Hf<sub>3</sub>S<sub>2</sub>Se<sub>3</sub>Te (space group P1, no. 1) was studied in r2SCAN+rVV10 (remark: without LO-TO splitting), where its highest optical phonon frequency at Γ equals 305 1/cm.
Within HISS, C<sub>5</sub>Si<sub>3</sub>TiW (space group P3m1, no. 156) (remark: doubtful: the cell's symmetry or starting geometry may have kept it from a lower structure; without LO-TO splitting) is found to have a highest optical phonon frequency at Γ of 867 1/cm.
Within MACE-MPA-0 (machine-learned potential), GeLi<sub>2</sub>Te<sub>4</sub>Zn (space group I-42m, no. 121) (remark: without LO-TO splitting) is found to have a highest optical phonon frequency at Γ of 322 1/cm.
Ca<sub>2</sub>N<sub>3</sub>Nb (space group C2/c, no. 15) was studied in PBEsol (remark: without LO-TO splitting), where its highest optical phonon frequency at Γ equals 747 1/cm.
Zn₂PbSiSbP₃ (space group No. 1) was studied in PET-MAD-S 1.6 (machine-learned potential) (remark: without LO-TO splitting), where its highest optical phonon frequency at Γ equals 431 1/cm.
Within rVV10, HfZr2S2Se4 (space group P3m1) (at 1.5 GPa) (remark: without LO-TO splitting) is found to have a highest optical phonon frequency at Γ of 310 1/cm.
Within r2SCAN, Ba<sub>2</sub>O<sub>6</sub>PbSn (space group C2/m, no. 12) (+2% uniaxial strain along [100]) (remark: without LO-TO splitting) is found to have a highest optical phonon frequency at Γ of 680 1/cm.
Within PET-OMat-S (machine-learned potential), Al<sub>2</sub>AsB<sub>2</sub>P<sub>3</sub> (space group P3m1, no. 156) (+3% shear strain between [0001] and [11-20]) (remark: without LO-TO splitting) is found to have a highest optical phonon frequency at Γ of 712 1/cm.